Computed values

When Pt2Pd2GeSi3 [Pm] (at 5 GPa) is calculated with LDA, the density of states within about 0.2 eV of the Fermi level is 0.248 states/eV per atom.
We ran LDA on L12 Fe3Pt [Pm-3m] and found that its density of states within about 0.2 eV of the Fermi level is 1.487 states/eV per atom, its mean Fermi velocity is 3.684 10⁵ m/s and its largest spin moment on one atom is 0.000 μB. When Fe3Pt (Pm-3m) is measured, the ordered moment is 2.7 μB (Cu3Au type, for Fe, 4.2 K, atomically ordered).
We ran WC on FePt₂Ni [P4/mmm, tetragonal] and found that its density of states within about 0.2 eV of the Fermi level is 0.851 states/eV per atom, its mean Fermi velocity is 3.465 10⁵ m/s, its spin polarisation near the Fermi level is -53.53 % and its largest spin moment on one atom is 3.136 μB.
When Co2In [P63/mmc] (at 16 GPa) is calculated with LAK, the density of states within about 0.2 eV of the Fermi level is 0.880 states/eV per atom, the spin polarisation near the Fermi level is -69.40 % and the largest spin moment on one atom is 1.947 μB.
We ran PBE on AuScTe2 [R3m] and found that its density of states within about 0.2 eV of the Fermi level is 0.432 states/eV per atom, its mean Fermi velocity is 2.374 10⁵ m/s, its shear modulus (Hill average) is 4.61 GPa, its Young's modulus (Hill average) is 12.17 GPa, its elastic constant C11 is 38.20 GPa and its elastic constant C12 is 23.18 GPa.
When NiHI [P6₃/mmc, hexagonal] ([0001] axis strained uniaxially by -0.75%) is calculated with PBE (remark: doubtful), the density of states within about 0.2 eV of the Fermi level is 0.471 states/eV per atom.
When Re3N [P-6m2] (+3% biaxial strain in the (11-20) plane) is calculated with r2SCAN (remark: doubtful: the k-mesh, or the interpolation on it, may be too coarse), the density of states within about 0.2 eV of the Fermi level is 0.454 states/eV per atom and the mean Fermi velocity is 5.880 10⁵ m/s.
When NbWSSe3 [P3m1] (+0.5% biaxial strain in the (0001) plane) is calculated with PBE+D3(BJ), the density of states within about 0.2 eV of the Fermi level is 0.453 states/eV per atom.